DFT-r2SCAN gives Mg₃Zn₃Al₈ (space group Immm) a Drude plasma energy ħΩ_p of 6.40 eV, a Fermi-surface rms average of vF of 9.51 ×10⁵ m/s, an electrical resistivity times electron MFP of 12.1 ×10⁻¹⁶ Ω m², a minimum plasma frequency of 5.76 eV, a largest principal plasma frequency of 6.91 eV and a ρλ along the most favorable axis of 10.4 ×10⁻¹⁶ Ω m².